Relaxed structures from a DFT study of Ca on Ga's site next to interstitial Ga in Ga2O3 (C2/m)

They can include metastable forms and reference structures, such as a clean host or a free molecule. Learned potentials proposed many of the starting structures, and made any amorphous part.

A periodic cell (CaGa68O102, charge +2), relaxed in HSE06:
171
Lattice="-3.3664 -4.563 -11.2802 -1.3865 -12.168 5.6401 -10.8923 6.084 -5.6401" pbc="T T T"
Ga -13.645 1.507 -15.333
Ga -13.575 -1.523 -15.22
O -13.01 1.585 -13.572
O -13.094 -4.563 -13.469
O -13.12 -1.497 -13.447
Ga -10.192 -3.033 -12.932
Ga -10.177 0.036 -12.939
O -9.217 -4.565 -12.661
O -9.209 -1.504 -12.672
Ga -13.44 -6.089 -12.33
Ga -13.419 -3.054 -12.3
Ga -13.441 -0.04 -12.248
O -11.542 -6.09 -11.651
O -5.414 -4.568 -11.667
O -11.533 -3.038 -11.63
O -11.521 0.039 -11.634
O -7.486 -3.044 -10.956
O -13.612 -7.601 -10.934
O -7.487 -6.115 -10.948
O -13.588 -4.578 -10.903
O -13.58 -1.552 -10.893
Ga -11.67 -10.664 -10.269
Ga -11.682 -7.579 -10.285
Ga -5.602 -6.117 -10.279
Ga -11.698 -4.57 -10.223
Ga -5.628 -3.036 -10.248
Ga -11.676 -1.552 -10.214
Ga -11.742 1.445 -10.144
O -9.747 1.624 -9.974
O -9.785 -7.591 -9.917
O -3.691 -6.103 -9.91
O -9.789 -4.551 -9.908
O -9.767 -1.504 -9.92
Ga -8.82 -9.114 -9.596
Ga -8.798 -6.066 -9.634
Ga -8.793 -3.033 -9.618
Ga -8.787 0.022 -9.643
O -12.014 -9.118 -9.153
O -6.04 -4.618 -9.191
O -6.065 -1.451 -9.185
O -12.037 -12.139 -9.067
O -5.911 -7.608 -9.062
O -12.035 -6.103 -9.082
O -12.04 -3.057 -9.066
O -12.062 3.039 -9.105
O -11.953 -0.05 -9.021
O -8.297 -12.203 -7.894
Ga -13.22 -9.117 -7.865
O -8.284 -6.031 -7.868
O -8.295 -9.119 -7.84
O -8.339 -3.032 -7.839
O -8.383 0.03 -7.849
Ga -5.691 -4.635 -7.412
Ga -5.684 -1.441 -7.409
Ga -5.423 -10.633 -7.294
Ga -5.403 -7.591 -7.3
Ga -11.572 -6.12 -7.313
Ga -11.595 -3.06 -7.293
O -4.902 -3.038 -7.317
Ga -11.616 3.045 -7.299
Ga -11.569 -0.011 -7.235
O -4.464 -12.163 -6.989
O -10.526 -10.637 -7.046
O -4.441 -9.116 -6.985
O -10.507 -7.589 -7.037
O -4.472 -6.012 -7.042
O -10.606 -4.583 -7.022
O -10.606 -1.545 -6.976
O -10.599 1.54 -7.029
O -10.603 4.553 -7.034
Ga -8.613 -10.703 -6.778
Ga -8.592 -7.541 -6.758
Ga -8.687 -13.704 -6.717
Ga -8.727 -4.543 -6.664
Ga -8.722 -1.517 -6.678
Ga -8.703 1.498 -6.59
Ca -3.129 -3.054 -6.3
Ga -10.932 -9.114 -6.125
O -6.805 -13.677 -6.03
O -6.796 -10.605 -6.002
O -12.817 -9.116 -6.038
O -6.782 -7.635 -5.999
O -12.916 -6.125 -6.014
O -6.854 -4.603 -5.976
O -6.868 -1.472 -5.988
O -6.794 1.509 -5.982
O -8.863 -12.132 -5.333
O -9.026 -9.118 -5.314
O -8.854 -6.1 -5.277
O -8.856 -3.045 -5.273
O -8.884 0.017 -5.253
O -8.858 3.057 -5.218
O -2.703 -4.826 -5.106
O -2.709 -1.267 -5.132
Ga -6.999 -12.134 -4.638
Ga -6.89 -9.123 -4.601
Ga -6.991 -6.094 -4.576
Ga -6.947 -3.044 -4.63
Ga -6.979 0.015 -4.577
Ga -6.964 3.046 -4.559
Ga -13.14 -7.543 -4.531
O -4.916 -3.053 -4.442
O -5.104 -15.205 -4.29
O -5.091 -12.14 -4.262
O -11.144 -7.723 -4.341
O -5.086 -6.148 -4.256
O -11.167 -4.579 -4.291
O -11.186 -1.525 -4.25
O -5.077 0.037 -4.273
O -11.193 1.525 -4.251
O -5.017 -9.143 -4.248
Ga -4.131 -13.665 -4.083
Ga -4.03 -10.664 -3.967
Ga -4.03 -7.624 -3.959
Ga -10.21 -6.115 -4.002
Ga -10.196 -3.048 -3.981
Ga -10.219 0.002 -3.951
Ga -4.12 -4.645 -3.891
Ga -4.112 -1.458 -3.903
Ga -10.036 -9.131 -3.733
O -7.357 -10.607 -3.448
O -7.362 -7.646 -3.445
O -7.241 -4.55 -3.445
O -7.235 -1.545 -3.45
O -7.323 1.529 -3.415
O -3.514 -13.747 -2.307
O -3.595 -10.674 -2.189
O -3.575 -7.608 -2.192
O -9.769 -6.114 -2.223
O -3.61 -4.58 -2.16
O -9.722 -3.04 -2.215
O -3.6 -1.539 -2.179
O -3.592 1.507 -2.226
O -9.654 -9.122 -2.032
Ga -6.848 -10.653 -1.663
Ga -6.857 -7.624 -1.667
Ga -6.831 -4.577 -1.661
Ga -6.832 -1.525 -1.663
O -5.873 -12.215 -1.431
O -5.852 -9.136 -1.388
O -5.857 -6.109 -1.387
O -11.978 -4.54 -1.353
O -5.848 -3.054 -1.402
Ga -10.068 -4.558 -1.076
Ga -3.949 -12.131 -0.994
Ga -3.932 -9.123 -1.044
Ga -10.094 -7.574 -0.961
Ga -3.944 -6.102 -1.008
Ga -3.959 -3.057 -1.009
Ga -3.94 0 -1.049
O -2.039 -9.137 -0.361
O -8.186 -4.571 -0.387
O -2.053 -3.055 -0.363
O -8.181 -7.584 -0.344
O -2.039 -6.085 -0.334
O -4.092 -10.617 0.361
O -4.089 -7.607 0.355
O -10.261 -6.075 0.357
O -4.104 -4.573 0.386
Ga -2.185 -10.619 1.04
Ga -2.2 -7.6 1.058
Ga -2.219 -4.571 1.071
O -6.439 -9.117 1.356
O -6.415 -6.076 1.364
Ga -5.446 -10.629 1.649
Ga -5.443 -7.606 1.629
O -2.448 -12.125 2.227
O -2.53 -9.122 2.198
O -2.541 -6.088 2.225
Ga -2.064 -12.146 4.009
Ga -2.09 -9.116 3.969

A periodic cell (CaGa68O102), relaxed in HSE06:
171
Lattice="-3.3664 -4.563 -11.2802 -1.3865 -12.168 5.6401 -10.8923 6.084 -5.6401" pbc="T T T"
Ga -13.581 1.42 -15.305
O -13.079 1.188 -13.613
O -13.122 -4.592 -13.482
O -13.118 -1.614 -13.473
Ga -10.218 -3.033 -12.938
Ga -10.219 -0.016 -12.927
O -9.186 -4.53 -12.674
O -9.21 -1.532 -12.656
Ga -13.483 -6.091 -12.327
Ga -13.459 -3.086 -12.313
Ga -13.474 -0.079 -12.314
O -11.485 -5.986 -11.744
O -5.419 -4.578 -11.677
O -11.544 -3.062 -11.627
O -11.533 -0.039 -11.625
O -13.892 -7.601 -10.974
O -7.432 -6.076 -10.987
O -13.607 -4.6 -10.907
O -7.49 -3.048 -10.936
O -13.617 -1.566 -10.917
Ga -11.037 -7.596 -10.761
Ga -5.573 -6.134 -10.285
Ga -11.691 -4.511 -10.198
Ga -5.661 -3.099 -10.25
Ga -11.705 -1.486 -10.239
Ga -11.727 1.533 -10.197
Ga -11.738 -10.647 -10.138
O -3.695 -6.165 -9.989
O -9.796 -10.601 -9.856
O -9.432 -7.594 -9.869
O -9.76 -4.585 -9.87
O -9.788 -1.513 -9.905
O -9.799 1.529 -9.848
Ga -8.63 -9.193 -9.564
Ga -8.612 -6.001 -9.561
Ga -8.814 -3.027 -9.61
Ga -8.82 0.01 -9.605
Ga -12.735 -7.531 -9.287
O -11.998 -12.211 -9.069
O -5.963 -7.644 -9.097
O -6.03 -4.646 -9.127
O -12.02 -2.975 -9.075
O -5.921 -1.514 -9.135
O -12.026 0.006 -9.049
O -12.114 3.059 -9.032
O -12.21 -5.708 -8.803
O -12.316 -9.398 -8.743
O -8.327 -12.183 -7.856
O -8.303 -9.143 -7.785
O -8.292 -6.048 -7.777
O -8.307 -3.012 -7.845
O -8.336 0.01 -7.837
Ga -5.528 -4.61 -7.358
Ga -5.494 -10.656 -7.311
Ga -5.48 -7.638 -7.321
Ga -11.595 -3.007 -7.301
Ga -5.544 -1.523 -7.343
Ga -11.562 0.014 -7.29
Ga -11.579 3.055 -7.289
Ga -11.492 -5.979 -7.152
O -4.501 -12.168 -7.051
Ga -11.484 -9.177 -7.121
O -10.573 -7.574 -7.061
O -4.66 -3.061 -7.11
O -10.543 -10.714 -6.955
O -4.492 -9.153 -7.011
O -4.519 -6.115 -7.031
O -10.586 -1.505 -6.994
O -10.591 1.54 -6.994
O -10.584 4.573 -7.011
O -10.531 -4.463 -6.928
Ca -2.503 -3.073 -6.842
Ga -8.691 -13.703 -6.707
Ga -8.668 -10.672 -6.674
Ga -8.672 -7.596 -6.657
Ga -8.653 -4.516 -6.65
Ga -8.695 -1.502 -6.677
Ga -8.683 1.533 -6.681
O -6.801 -13.71 -6.014
O -6.828 -10.637 -6.001
O -6.8 -7.615 -5.989
O -12.916 -6.059 -5.976
O -6.804 -4.569 -5.992
O -6.822 -1.485 -6.009
O -6.787 1.519 -6.008
O -12.767 -9.111 -5.823
O -8.875 -12.179 -5.281
O -8.875 -9.108 -5.264
O -8.858 -6.085 -5.26
O -8.83 -3.016 -5.259
O -2.68 -1.359 -5.29
O -8.86 0.019 -5.273
O -8.847 3.044 -5.259
O -2.685 -4.724 -5.223
Ga -7.059 -12.125 -4.603
Ga -6.98 -9.114 -4.577
Ga -13.097 -7.602 -4.564
Ga -6.959 -6.097 -4.614
Ga -6.921 -3.034 -4.646
Ga -6.956 0.023 -4.625
Ga -6.951 3.032 -4.595
O -5.184 -12.053 -4.328
O -5.065 -9.12 -4.268
O -5.064 -6.093 -4.264
O -5.013 -3.036 -4.302
O -11.184 -1.536 -4.261
O -5.047 0.016 -4.297
O -11.192 1.497 -4.271
O -5.153 -15.33 -4.224
Ga -4.456 -13.675 -4.164
O -11.171 -7.582 -4.232
O -11.176 -4.559 -4.243
Ga -4.065 -10.633 -3.973
Ga -10.199 -9.114 -3.951
Ga -4.069 -7.606 -3.983
Ga -4.048 -4.581 -4.01
Ga -10.178 -3.044 -3.969
Ga -4.034 -1.498 -4.041
Ga -10.198 -0.015 -3.977
Ga -10.19 3.008 -3.961
Ga -10.179 -6.075 -3.948
O -7.287 -4.555 -3.488
O -7.276 -1.517 -3.498
O -7.371 -10.619 -3.421
O -7.319 -7.594 -3.424
O -7.299 1.513 -3.435
O -3.443 -13.463 -2.581
O -3.681 -10.6 -2.193
O -9.724 -9.112 -2.183
O -3.588 -7.607 -2.214
O -9.724 -6.071 -2.182
O -3.672 -4.56 -2.214
O -9.718 -3.045 -2.182
O -3.662 -1.544 -2.243
O -3.575 1.519 -2.226
Ga -6.792 -4.643 -1.763
Ga -6.784 -1.457 -1.775
Ga -6.827 -10.665 -1.67
Ga -6.868 -7.626 -1.648
O -5.844 -12.21 -1.439
O -5.871 -9.132 -1.366
O -5.833 -6.133 -1.373
O -12.008 -4.562 -1.376
O -5.954 -3.05 -1.292
Ga -3.919 -6.098 -1.063
Ga -3.953 -3.051 -1.064
Ga -3.917 -0.008 -1.095
Ga -3.924 -12.109 -1.045
Ga -3.956 -9.099 -1.034
Ga -10.057 -7.598 -1.034
Ga -10.1 -4.561 -1.037
O -2.044 -9.119 -0.37
O -2.025 -6.104 -0.374
O -8.123 -4.653 -0.44
O -2.057 -3.067 -0.389
O -8.187 -7.605 -0.337
O -4.054 -4.616 0.322
O -4.096 -10.616 0.357
O -4.11 -7.602 0.361
O -10.228 -6.055 0.362
Ga -2.206 -7.614 1.036
Ga -2.185 -4.588 1.017
Ga -2.205 -10.647 1.053
O -6.425 -9.127 1.364
Ga -5.436 -10.642 1.647
Ga -5.462 -7.601 1.658
O -2.544 -12.157 2.216
O -2.558 -9.129 2.184
O -2.579 -6.091 2.189
Ga -2.08 -12.17 3.975
Ga -2.115 -9.133 3.953

A periodic cell (CaGa68O102, charge +2), relaxed in DD-r2SCAN (26.5% exact exchange):
171
Lattice="-3.3153 -4.5262 -11.2031 -1.3831 -12.0698 5.6015 -10.7797 6.0349 -5.6015" pbc="T T T"
Ga -13.49 1.495 -15.232
Ga -13.417 -1.511 -15.122
O -12.861 1.569 -13.481
O -12.939 -4.524 -13.384
O -12.965 -1.483 -13.363
Ga -10.078 -3.008 -12.851
Ga -10.06 0.039 -12.858
O -9.106 -4.528 -12.586
O -9.097 -1.49 -12.598
Ga -13.289 -6.038 -12.251
Ga -13.268 -3.027 -12.223
Ga -13.291 -0.033 -12.177
O -11.411 -6.038 -11.573
O -5.34 -4.53 -11.59
O -11.401 -3.011 -11.555
O -11.387 0.041 -11.558
O -13.468 -7.537 -10.864
O -7.401 -6.065 -10.886
O -7.4 -3.017 -10.894
O -13.444 -4.539 -10.839
O -13.435 -1.537 -10.83
Ga -11.545 -10.575 -10.202
Ga -11.555 -7.516 -10.219
Ga -5.534 -6.068 -10.218
Ga -11.571 -4.531 -10.161
Ga -5.561 -3.01 -10.183
Ga -11.55 -1.536 -10.153
Ga -11.613 1.438 -10.084
O -9.677 -7.526 -9.854
O -9.658 -1.488 -9.858
O -9.629 1.624 -9.914
O -3.644 -6.055 -9.846
O -9.681 -4.51 -9.845
Ga -8.693 -6.013 -9.576
Ga -8.687 -3.005 -9.559
Ga -8.683 0.026 -9.585
Ga -8.717 -9.038 -9.54
O -11.89 -9.042 -9.094
O -5.98 -4.581 -9.138
O -6.007 -1.434 -9.133
O -11.915 -12.039 -9.01
O -5.849 -7.545 -9.006
O -11.913 -6.051 -9.025
O -11.919 -3.029 -9.012
O -11.823 -0.046 -8.967
O -11.938 3.016 -9.048
O -8.201 -12.103 -7.85
Ga -13.079 -9.042 -7.808
O -8.196 -9.043 -7.796
O -8.188 -5.98 -7.821
O -8.237 -3.006 -7.792
O -8.283 0.032 -7.802
Ga -5.636 -4.599 -7.372
Ga -5.628 -1.423 -7.369
Ga -5.363 -10.546 -7.253
Ga -5.344 -7.528 -7.256
Ga -11.452 -6.071 -7.271
Ga -11.479 -3.034 -7.253
O -4.854 -3.011 -7.289
Ga -11.497 3.022 -7.256
Ga -11.45 -0.009 -7.192
O -4.407 -12.064 -6.951
O -10.419 -10.542 -7.004
O -10.401 -7.535 -6.992
O -4.417 -5.959 -7.003
O -10.493 -4.544 -6.985
O -10.483 1.53 -6.988
O -10.488 4.517 -6.992
O -4.384 -9.04 -6.948
O -10.492 -1.532 -6.937
Ga -8.591 -13.593 -6.678
Ga -8.519 -10.614 -6.745
Ga -8.5 -7.479 -6.722
Ga -8.632 -4.504 -6.623
Ga -8.627 -1.503 -6.637
Ga -8.608 1.488 -6.549
Ca -3.096 -3.029 -6.263
Ga -10.82 -9.04 -6.063
O -6.729 -13.565 -5.992
O -6.72 -10.519 -5.968
O -12.694 -9.042 -5.993
O -6.705 -7.568 -5.965
O -12.779 -6.076 -5.976
O -6.777 -4.565 -5.938
O -6.79 -1.458 -5.949
O -6.717 1.498 -5.943
O -8.776 -12.029 -5.312
O -8.913 -9.042 -5.284
O -8.767 -6.051 -5.253
O -8.766 -3.019 -5.246
O -8.794 0.017 -5.227
O -8.768 3.034 -5.19
O -2.67 -4.792 -5.077
O -2.677 -1.249 -5.103
Ga -6.929 -12.032 -4.617
Ga -6.829 -9.047 -4.584
Ga -6.922 -6.044 -4.552
Ga -6.873 -3.019 -4.606
Ga -6.908 0.015 -4.551
Ga -13.008 -7.483 -4.507
Ga -6.892 3.022 -4.535
O -4.866 -3.027 -4.418
O -5.051 -15.08 -4.263
O -11.023 -7.67 -4.318
O -11.055 -4.541 -4.266
O -5.041 -12.037 -4.238
O -4.971 -9.066 -4.225
O -5.037 -6.098 -4.23
O -11.075 -1.513 -4.225
O -5.025 0.038 -4.245
O -11.084 1.513 -4.226
Ga -4.086 -13.55 -4.06
Ga -10.105 -6.066 -3.98
Ga -10.088 -3.023 -3.959
Ga -3.983 -10.572 -3.948
Ga -3.982 -7.562 -3.942
Ga -4.072 -4.608 -3.872
Ga -4.064 -1.445 -3.884
Ga -10.112 0.001 -3.929
Ga -9.9 -9.055 -3.708
O -7.298 -10.519 -3.431
O -7.302 -7.583 -3.427
O -7.177 -4.512 -3.427
O -7.171 -1.532 -3.432
O -7.257 1.518 -3.398
O -3.476 -13.629 -2.295
O -3.55 -10.586 -2.184
O -3.529 -7.545 -2.187
O -9.668 -6.064 -2.212
O -3.564 -4.542 -2.155
O -9.62 -3.014 -2.204
O -3.552 -1.527 -2.173
O -3.545 1.495 -2.219
O -9.548 -9.046 -2.016
Ga -6.787 -10.564 -1.66
Ga -6.797 -7.561 -1.663
Ga -6.77 -4.539 -1.657
Ga -6.771 -1.512 -1.658
O -5.815 -12.115 -1.432
O -5.794 -9.06 -1.389
O -5.798 -6.059 -1.388
O -11.86 -4.501 -1.35
O -5.788 -3.028 -1.404
Ga -9.969 -4.52 -1.071
Ga -3.909 -12.035 -1
Ga -3.892 -9.049 -1.046
Ga -9.996 -7.511 -0.957
Ga -3.903 -6.052 -1.011
Ga -3.918 -3.033 -1.011
Ga -3.899 0 -1.05
O -2.017 -9.062 -0.363
O -8.106 -4.532 -0.386
O -2.031 -3.031 -0.364
O -8.1 -7.52 -0.343
O -2.017 -6.035 -0.336
O -4.055 -10.531 0.346
O -4.053 -7.546 0.34
O -10.168 -6.023 0.351
O -4.07 -4.535 0.371
Ga -2.168 -10.534 1.023
Ga -2.184 -7.539 1.042
Ga -2.203 -4.533 1.056
O -6.383 -9.043 1.342
O -6.357 -6.026 1.35
Ga -5.392 -10.543 1.629
Ga -5.39 -7.544 1.608
O -2.428 -12.028 2.206
O -2.518 -9.048 2.176
O -2.529 -6.039 2.203
Ga -2.082 -9.041 3.934
Ga -2.054 -12.047 3.976

A periodic cell (CaGa68O102), relaxed in DD-r2SCAN (26.5% exact exchange):
171
Lattice="-3.3153 -4.5262 -11.2031 -1.3831 -12.0698 5.6015 -10.7797 6.0349 -5.6015" pbc="T T T"
Ga -13.418 1.407 -15.201
O -12.922 1.159 -13.523
O -12.96 -4.556 -13.386
O -12.956 -1.606 -13.376
Ga -10.1 -3.007 -12.847
Ga -10.104 -0.016 -12.839
O -9.071 -4.492 -12.588
O -9.095 -1.518 -12.57
Ga -13.324 -6.042 -12.236
Ga -13.304 -3.064 -12.224
Ga -13.322 -0.083 -12.223
O -11.347 -5.94 -11.652
O -5.337 -4.537 -11.59
O -11.407 -3.038 -11.54
O -11.397 -0.039 -11.538
O -13.738 -7.539 -10.893
O -7.338 -6.023 -10.918
O -7.398 -3.023 -10.862
O -13.456 -4.562 -10.834
O -13.468 -1.555 -10.841
Ga -10.9 -7.534 -10.669
Ga -5.498 -6.084 -10.217
Ga -5.586 -3.074 -10.175
Ga -11.575 -1.474 -10.166
Ga -11.608 -10.559 -10.066
Ga -11.558 -4.475 -10.125
Ga -11.596 1.52 -10.129
O -3.64 -6.117 -9.918
O -9.684 -10.511 -9.781
O -9.298 -7.531 -9.808
O -9.646 -4.55 -9.796
O -9.676 -1.501 -9.831
O -9.687 1.516 -9.775
Ga -8.512 -9.121 -9.496
Ga -8.492 -5.947 -9.491
Ga -8.705 -3.002 -9.541
Ga -8.711 0.01 -9.536
Ga -12.587 -7.467 -9.22
O -5.961 -4.611 -9.062
O -5.851 -1.501 -9.069
O -11.871 -12.114 -9.006
O -5.897 -7.582 -9.035
O -11.894 -2.948 -9.01
O -11.9 0.007 -8.985
O -11.986 3.035 -8.971
O -12.204 -9.331 -8.676
O -12.086 -5.648 -8.736
O -8.221 -12.084 -7.799
O -8.2 -2.987 -7.789
O -8.23 0.009 -7.782
O -8.198 -9.069 -7.728
O -8.185 -5.998 -7.72
Ga -5.43 -10.572 -7.259
Ga -5.419 -7.58 -7.271
Ga -5.465 -4.577 -7.304
Ga -5.48 -1.508 -7.289
Ga -11.476 -2.981 -7.249
Ga -11.439 0.014 -7.239
Ga -11.455 3.031 -7.24
Ga -11.359 -9.104 -7.075
Ga -11.367 -5.927 -7.101
O -4.603 -3.037 -7.058
O -4.437 -12.07 -7.002
O -4.431 -9.081 -6.964
O -10.455 -7.512 -7.021
O -4.459 -6.07 -6.982
O -10.464 4.537 -6.965
O -10.426 -10.63 -6.911
O -10.412 -4.423 -6.881
O -10.467 -1.492 -6.946
O -10.471 1.528 -6.947
Ca -2.455 -3.05 -6.811
Ga -8.592 -13.591 -6.656
Ga -8.569 -10.586 -6.625
Ga -8.573 -7.534 -6.61
Ga -8.553 -4.479 -6.6
Ga -8.595 -1.489 -6.626
Ga -8.582 1.522 -6.632
O -6.715 -13.599 -5.963
O -6.746 -10.551 -5.954
O -6.74 -1.471 -5.959
O -6.706 1.508 -5.961
O -6.72 -7.554 -5.942
O -12.775 -6.009 -5.932
O -6.722 -4.533 -5.942
O -12.625 -9.037 -5.779
O -2.642 -1.349 -5.258
O -8.78 -12.082 -5.246
O -8.783 -9.034 -5.231
O -8.766 -6.036 -5.227
O -2.65 -4.687 -5.192
O -8.736 -2.99 -5.223
O -8.765 0.021 -5.238
O -8.751 3.021 -5.225
Ga -6.981 -12.025 -4.568
Ga -6.883 -6.047 -4.58
Ga -6.846 -3.008 -4.608
Ga -6.88 0.023 -4.589
Ga -6.873 3.007 -4.563
Ga -6.903 -9.04 -4.545
Ga -12.963 -7.54 -4.534
O -5.123 -11.949 -4.293
O -4.958 -3.01 -4.264
O -4.988 0.015 -4.261
O -5.091 -15.206 -4.184
O -5.008 -9.045 -4.234
O -11.056 -7.518 -4.199
O -5.008 -6.042 -4.228
O -11.061 -4.519 -4.208
O -11.069 -1.522 -4.226
O -11.074 1.486 -4.236
Ga -4.403 -13.561 -4.133
Ga -4.016 -7.543 -3.952
Ga -3.995 -4.542 -3.982
Ga -3.978 -1.487 -4.013
Ga -4.008 -10.543 -3.941
Ga -10.088 -9.039 -3.922
Ga -10.067 -6.023 -3.917
Ga -10.065 -3.017 -3.936
Ga -10.084 -0.014 -3.946
Ga -10.074 2.984 -3.929
O -7.22 -4.517 -3.459
O -7.209 -1.504 -3.468
O -7.3 -10.532 -3.396
O -7.249 -7.532 -3.4
O -7.227 1.5 -3.409
O -3.399 -13.34 -2.561
O -3.635 -10.509 -2.174
O -9.615 -9.037 -2.166
O -3.539 -7.544 -2.196
O -9.614 -6.02 -2.165
O -3.617 -4.523 -2.2
O -9.609 -3.02 -2.162
O -3.607 -1.529 -2.228
O -3.524 1.509 -2.207
Ga -6.717 -1.445 -1.757
Ga -6.76 -10.577 -1.657
Ga -6.727 -4.603 -1.746
Ga -6.802 -7.562 -1.636
O -5.781 -12.109 -1.43
O -5.809 -9.056 -1.356
O -5.769 -6.081 -1.364
O -11.883 -4.525 -1.366
O -5.884 -3.025 -1.289
Ga -3.873 -6.047 -1.055
Ga -3.908 -3.026 -1.058
Ga -3.871 -0.007 -1.086
Ga -3.878 -12.013 -1.042
Ga -3.913 -9.024 -1.021
Ga -9.953 -7.536 -1.023
Ga -9.993 -4.523 -1.023
O -2.018 -9.045 -0.361
O -1.997 -6.055 -0.366
O -8.037 -4.612 -0.425
O -2.029 -3.043 -0.384
O -8.101 -7.54 -0.328
O -4.012 -4.581 0.314
O -4.056 -10.531 0.354
O -4.07 -7.538 0.359
O -10.129 -6.006 0.357
Ga -2.184 -10.559 1.046
Ga -2.185 -7.551 1.032
Ga -2.16 -4.55 1.008
O -6.364 -9.054 1.36
Ga -5.377 -10.557 1.64
Ga -5.407 -7.538 1.65
O -2.527 -12.057 2.202
O -2.541 -9.054 2.173
O -2.563 -6.039 2.177
Ga -2.065 -12.07 3.948
Ga -2.1 -9.059 3.928

A periodic cell (CaGa68O102, charge +2), relaxed in r2SCAN:
171
Lattice="-3.3555 -4.5596 -11.2827 -1.3864 -12.1589 5.6413 -10.8701 6.0794 -5.6413" pbc="T T T"
Ga -13.613 1.507 -15.339
Ga -13.539 -1.521 -15.227
O -12.982 1.58 -13.574
O -13.047 -4.557 -13.479
O -13.073 -1.493 -13.457
Ga -10.156 0.039 -12.951
Ga -10.173 -3.03 -12.945
O -9.192 -4.561 -12.677
O -9.185 -1.501 -12.689
Ga -13.408 -6.082 -12.339
Ga -13.387 -3.048 -12.311
Ga -13.411 -0.033 -12.264
O -11.513 -6.082 -11.653
O -5.396 -4.564 -11.67
O -11.504 -3.034 -11.635
O -11.491 0.04 -11.637
O -7.472 -6.109 -10.966
O -7.472 -3.04 -10.973
O -13.584 -7.594 -10.944
O -13.562 -4.573 -10.918
O -13.554 -1.549 -10.909
Ga -11.646 -10.654 -10.274
Ga -11.657 -7.571 -10.29
Ga -5.59 -6.111 -10.289
Ga -5.617 -3.032 -10.255
Ga -11.673 -4.564 -10.231
Ga -11.652 -1.547 -10.224
Ga -11.72 1.449 -10.152
O -9.721 1.632 -9.982
O -9.763 -7.581 -9.925
O -3.684 -6.098 -9.915
O -9.768 -4.544 -9.913
O -9.745 -1.5 -9.925
Ga -8.762 0.026 -9.65
Ga -8.797 -9.105 -9.605
Ga -8.772 -6.058 -9.641
Ga -8.766 -3.028 -9.623
O -11.986 -9.109 -9.155
O -6.047 -4.615 -9.204
O -6.074 -1.445 -9.198
O -12.028 -12.128 -9.074
O -5.914 -7.6 -9.071
O -12.024 -6.096 -9.089
O -12.032 -3.051 -9.076
O -12.054 3.039 -9.11
O -11.938 -0.048 -9.029
O -8.264 -12.193 -7.905
Ga -13.191 -9.108 -7.865
O -8.258 -9.11 -7.852
O -8.252 -6.024 -7.876
O -8.349 0.032 -7.856
O -8.303 -3.029 -7.845
Ga -5.689 -4.632 -7.425
Ga -5.681 -1.435 -7.422
Ga -5.413 -10.623 -7.307
Ga -5.394 -7.582 -7.311
Ga -11.551 -6.116 -7.323
Ga -11.577 -3.057 -7.306
O -4.896 -3.033 -7.348
Ga -11.595 3.044 -7.309
Ga -11.548 -0.009 -7.245
O -10.507 -10.619 -7.066
O -10.488 -7.592 -7.054
O -4.461 -6.003 -7.055
O -4.45 -12.153 -7.001
O -4.427 -9.107 -6.999
O -10.583 -4.578 -7.036
O -10.582 -1.543 -6.988
O -10.572 1.542 -7.043
O -10.577 4.551 -7.047
Ga -8.594 -10.692 -6.793
Ga -8.574 -7.536 -6.769
Ga -8.667 -13.693 -6.727
Ga -8.708 -4.539 -6.67
Ga -8.703 -1.515 -6.684
Ga -8.683 1.5 -6.599
Ca -3.135 -3.051 -6.306
Ga -10.916 -9.107 -6.117
O -6.788 -13.665 -6.033
O -6.778 -10.597 -6.008
O -12.804 -9.11 -6.033
O -6.764 -7.624 -6.004
O -12.887 -6.12 -6.015
O -6.836 -4.598 -5.977
O -6.848 -1.47 -5.989
O -6.777 1.51 -5.983
O -8.85 -12.119 -5.352
O -8.991 -9.109 -5.327
O -8.842 -6.095 -5.292
O -8.841 -3.04 -5.285
O -8.869 0.016 -5.266
O -8.843 3.056 -5.231
O -2.699 -4.825 -5.115
O -2.707 -1.261 -5.141
Ga -6.988 -12.122 -4.649
Ga -6.884 -9.114 -4.613
Ga -6.981 -6.09 -4.583
Ga -6.932 -3.041 -4.636
Ga -6.968 0.016 -4.582
Ga -6.951 3.045 -4.566
Ga -13.118 -7.539 -4.536
O -4.909 -3.05 -4.454
O -5.096 -15.191 -4.296
O -5.085 -12.127 -4.265
O -5.012 -9.134 -4.253
O -11.119 -7.721 -4.345
O -5.081 -6.143 -4.259
O -11.146 -4.574 -4.293
O -11.166 -1.524 -4.251
O -5.071 0.038 -4.275
O -11.174 1.525 -4.255
Ga -4.122 -13.651 -4.087
Ga -4.018 -10.652 -3.973
Ga -4.018 -7.618 -3.967
Ga -10.187 -6.11 -4.005
Ga -10.17 -3.045 -3.984
Ga -10.195 0.002 -3.955
Ga -4.109 -4.642 -3.896
Ga -4.101 -1.455 -3.907
Ga -9.99 -9.122 -3.738
O -7.364 -10.597 -3.456
O -7.369 -7.639 -3.452
O -7.247 -4.546 -3.451
O -7.24 -1.543 -3.456
O -7.328 1.53 -3.422
O -3.509 -13.731 -2.308
O -3.571 -10.664 -2.198
O -3.55 -7.601 -2.201
O -9.734 -6.107 -2.227
O -3.583 -4.576 -2.169
O -9.686 -3.035 -2.219
O -3.572 -1.538 -2.188
O -3.567 1.506 -2.234
O -9.615 -9.113 -2.034
Ga -6.841 -10.643 -1.673
Ga -6.85 -7.617 -1.677
Ga -6.824 -4.573 -1.671
Ga -6.825 -1.523 -1.672
O -5.862 -12.205 -1.443
O -5.84 -9.128 -1.401
O -5.844 -6.104 -1.4
O -11.952 -4.533 -1.364
O -5.833 -3.051 -1.421
Ga -3.924 -9.116 -1.053
Ga -10.047 -4.552 -1.08
Ga -3.931 0 -1.058
Ga -3.942 -12.125 -1.007
Ga -10.074 -7.567 -0.967
Ga -3.934 -6.097 -1.018
Ga -3.949 -3.055 -1.019
O -2.032 -9.128 -0.363
O -8.167 -4.565 -0.385
O -2.046 -3.053 -0.364
O -8.163 -7.577 -0.344
O -2.032 -6.079 -0.336
O -4.087 -10.608 0.347
O -4.085 -7.601 0.341
O -10.244 -6.066 0.351
O -4.101 -4.569 0.372
Ga -2.183 -10.612 1.033
Ga -2.198 -7.595 1.051
Ga -2.218 -4.566 1.065
O -6.43 -9.11 1.353
O -6.404 -6.071 1.36
Ga -5.432 -10.621 1.643
Ga -5.429 -7.6 1.623
O -2.456 -12.115 2.223
O -2.544 -9.115 2.191
O -2.554 -6.083 2.218
Ga -2.064 -12.135 4.003
Ga -2.093 -9.107 3.96
